Computed values

Compound & Space group & System & Method & Strain-induced change in total energy [meV/atom] & Average of the two in-plane principal stresses (tension taken as positive) [GPa] \\
\hline
Sn2Ge3 & Cm & +2.25% biaxial strain in the (001) plane & GFN1-xTB (tight binding) & 8.167 & 2.062 \\